Calculated properties

[DFT (r2SCAN)] Y3AgIn5 (P-62m): electrons per atom (filled shells, Y 4d) = 2.0, band centre from the Fermi level (filled shells, Y 4d) = -2.07 eV, electrons per atom (filled shells, Ag 4d) = 9.7, band centre from the Fermi level (filled shells, Ag 4d) = -5.66 eV, electrons per atom (filled shells, In 5s) = 1.1, band centre from the Fermi level (filled shells, In 5s) = -6.22 eV
[DFT (r2SCAN)] rhombohedral Li2BiPaO6 (R-3): energy above hull = 25 meV/atom, cohesive energy = 5.24 eV/atom, density = 7.30 g/cm³, formation energy with spin-orbit coupling = -2.319 eV/atom
[hybrid DFT (HSE06)] monoclinic Mg3Mn4S8 (C2/m): theoretical gap of one spin = 2.43 eV
[DFT (r2SCAN)] BaLa2CrN4 (Cmcm): formation energy = -1.18 eV/atom